Calculated properties

According to HSE06, a V_O–Cl complex near the Si(001)/Si4O5N2 interface (0.3 Å from interface 1 on the amorphous Si4O5N2 side) (remark: one site in one model; not checked against measurements) has a binding energy relative to an isolated Cl atom with the Fermi level at the Si valence band maximum (positive = bound) of 2.39 eV.
According to HISS, O-deficient site (V_O) with added Cl close to the a-ZrO2/a-Al2O3 interface (0.1 Å from interface 1 on the amorphous Al2O3 side) (remark: one site in one model; not checked against measurements) has an energy released on binding a free Cl atom, with the defect in charge state +1 both before and after of 4.41 eV, an energy released on binding a free Cl atom, with the defect in charge state 0 both before and after of 3.40 eV, an energy released on binding a free Cl atom, with the defect in charge state -1 both before and after of 2.95 eV and an energy required to remove the Cl atom to a free atom, with the Fermi level at the CBM of amorphous ZrO2 of 2.95 eV.
At the r2SCAN level, a •C≡Si3 center with Cl added close to the interface of Al2O3 with (0001)-oriented 4H-SiC (interface 2 (Al2O3 on the carbon face, (000-1), of 4H-SiC), 1.1 Å into the 4H-SiC) (remark: one site in one model; the site was built around H, so may be tight; a lower structure may be missing; the passivant also bonds to other atoms; not checked against measurements) shows an energy released on binding a free Cl atom, with the defect in charge state 0 both before and after of 0.30 eV.
According to r2SCAN, a regular As–As bond with an extra Cl near the interface of As-terminated In0.5Ga0.5As(001) capped by Al2O3 (distance from interface 1 1.2 Å, within In0.5Ga0.5As, upper (001) face ending in As and adjoining Al2O3) (remark: one site in one model; includes a wider rearrangement of the stack; not checked against measurements) has an energy released on binding a free Cl atom, with the defect in charge state +1 both before and after of 2.59 eV.
According to HISS, an S vacancy with added Cl near the interface of amorphous HfO2 on monolayer WS2 (1.5 Å inside the WS2 monolayer, measured from interface 1) (remark: one site in one model; not checked against measurements) has an energy released on binding a free Cl atom, Fermi level at the valence band maximum of monolayer WS2 of 4.39 eV and an Eb relative to an isolated Cl atom (positive if bound), EF at midgap of monolayer WS2 of 3.32 eV.
According to r2SCAN, an O vacancy with added Cl near the interface of SiO2 on the (001) surface of Si (model 2) (at a depth of 0.8 Å in the Si from interface 1) (remark: one site in one model; the passivant doesn't stay bonded at the defect; not checked against measurements) has a binding energy Eb with respect to a free Cl atom (EF at the Si CBM, Eb > 0 if bound) of 2.28 eV.